[r2SCAN+rVV10] Nb(110) on Sn-ended Zr2SnC(0001) (211 MAX structure): work of separation = 3.32 J/m², work of adhesion (at most twice the metal's surface energy) = 3.32 J/m², contact angle = 70 degrees, spacing = 2.38 Å
[r2SCAN with HSE06 band edges] Sn/4H-SiC (0001) interface (remark: this method failed its lab check): electron barrier = 1.18 eV, hole barrier = 1.96 eV
[r2SCAN+rVV10 with HSE06 band edges] Fd-3m LaNi2(110) on Pnma GdGaO3(100) (remark: this method failed a lab check: a barrier's change between two metals on one substrate; 4f levels left out): electron barrier = 2.03 eV, hole barrier = 3.79 eV
[r2SCAN with HSE06 band edges] LaS/Ge (001) interface (remark: this method failed its lab check): electron barrier = 0.56 eV, hole barrier = 0.09 eV
[DFT-r2SCAN] largely disordered HfRu/amorphous Al2O3 gate stack, with 7 interfacial O atoms per nm² (remark: a learned potential made the glass): work function of the parted electrode = 4.299 eV
[r2SCAN+rVV10] Ga2AsP (112) [zincblende (110)]/GdScO3 (100) interface: work of separation = 1.39 J/m², shortest distance across = 1.92 Å, interface dipole = 1.30 eV
[r2SCAN+rVV10] P63/mcm Ti5Si3(10-10) on Fm-3m YN(100) (remark: this method failed a lab check: work of separation): work of separation = 2.76 J/m²
[r2SCAN+rVV10] Ag2BaGeS4 (110)/tetragonal ZrO2 (100) interface: work of separation = 0.85 J/m², shortest distance across = 2.21 Å, interface dipole = 0.87 eV
[DFT-r2SCAN] Ni2In3 on AlN(000-1): interface energy = 2.15 J/m²
[r2SCAN+rVV10 with HSE06 band edges] cubic GeTe (100)/Ga2Te5 (121) heterojunction: valence offset (film less substrate) = 0.71 eV, conduction offset (film less substrate) = -0.51 eV
[DFT-HSE06] AgInSe2 (110)/ZnSnAs2 (110) heterojunction (remark: not checked against measurements): valence offset (film less substrate) = -0.59 eV, conduction offset (film less substrate) = -0.36 eV
[r2SCAN+rVV10 with HSE06 band edges] cubic TaN (100)/HfPdSn (100) stack (remark: this method failed a lab check: a barrier's change between two metals on one substrate): electron barrier = 0.14 eV, hole barrier = 0.44 eV
[DFT-r2SCAN] TiNi/c-BN (110) interface: interface energy = 2.75 J/m²
[r2SCAN+rVV10] FeRh (100)/cubic GaN (100) interface: shortest distance across = 1.90 Å, interface dipole = -3.58 eV
[r2SCAN+rVV10 with HSE06 band edges] ML MoSi2N4 supported on ZrTe2 (remark: this method failed a lab check: a barrier's change between two contacts, against spectra): electron barrier = 1.359 eV, hole barrier = 1.018 eV
[r2SCAN+rVV10 with HSE06 band edges] ZnSb2O6 (101)/rhombohedral Al2O3 (01-12) heterojunction: valence offset (film less substrate) = 0.20 eV, conduction offset (film less substrate) = -5.19 eV
[r2SCAN+rVV10] Pt(111) on LaAlO3(11−20) (rhombohedral perovskite structure) (remark: this method failed a lab check: a work of adhesion's change between two substrates): work of separation = 1.37 J/m², work of adhesion (at most twice the metal's surface energy) = 1.37 J/m², contact angle = 110 degrees
[r2SCAN+rVV10 with HSE06 band edges] vertical PtSTe/MoTeS heterostructure of monolayers: electron barrier from the lower sheet into the upper = 0.805 eV
[r2SCAN+rVV10] ZnGeAs2 (110)/MgSiAs2 (110) interface: work of separation = 1.71 J/m², shortest distance across = 2.36 Å, interface dipole = 0.31 eV
[DFT-r2SCAN] crystalline Nb3Mg on amorphous ZrO2 with 2 O/nm² between them (remark: a learned potential made the glass; this method failed its lab check): effective work function = 3.836 eV
[r2SCAN with HSE06 band edges] Ti5Si3 on Si(001), with segregated Sn (remark: this method failed its lab check): electron barrier = 0.30 eV, hole barrier = 0.82 eV
[r2SCAN with HSE06 band edges] Ti5Ge3 on SiGe(001): electron barrier = 0.57 eV, hole barrier = 0.47 eV
[DFT-r2SCAN] interfacial Pt_Sc in ScSi(010)/Si(001), 1.69×10¹⁴ cm⁻² (remark: another sort of site lies lower; an idealized interface; this method failed its lab check): energy relative to the main interface site (in place of Si, in the interior of Si) = 1.34 eV, energy relative to the main interface site (in place of Si, in the second atomic layer of Si) = -0.31 eV, energy relative to the main interface site (in place of Sc, in the first atomic layer of ScSi) = 0.00 eV, energy relative to the main interface site (in place of Sc, in the second atomic layer of ScSi) = 0.96 eV, energy relative to the main interface site (in place of Sc, in the interior of ScSi) = 0.81 eV, energy relative to the main interface site (in place of Si, in the interior of ScSi) = 0.46 eV
[r2SCAN+rVV10] hexagonal CdS (10-10)/CdCN2 (01-12) interface: work of separation = 0.51 J/m², shortest distance across = 2.36 Å, interface dipole = 0.78 eV
[r2SCAN+rVV10 with HSE06 band edges] Au (111)/Li3PO4 (110) interface: electron barrier = 5.60 eV
[r2SCAN with HSE06 band edges] LaRu2/4H-SiC (0001) interface (remark: this method failed its lab check): electron barrier = 1.07 eV, hole barrier = 2.07 eV
[r2SCAN+rVV10] hexagonal C (0001)/YCu5 (0001) interface: work of separation = 1.03 J/m², shortest distance across = 2.21 Å, contact potential = 0.31 eV
[r2SCAN with hybrid band edges] amorphous Ga2Sn2O7 on 4H-SiC (remark: a learned potential made the glass): hole barrier = 2.093 eV
[DFT-r2SCAN] Tm on GaP(110): interface energy = -2.66 J/m²
[r2SCAN+rVV10] hexagonal La (0001)/Ta2O5 (110) interface: shortest distance across = 2.33 Å, interface dipole = -0.22 eV
[r2SCAN+rVV10] BaZnO2 (10-10)/KHoS2 (0001) interface: work of separation = 0.90 J/m², shortest distance across = 2.39 Å, interface dipole = 3.04 eV
[DFT-r2SCAN] Cr/Si (001) interface: interface energy = 0.89 J/m²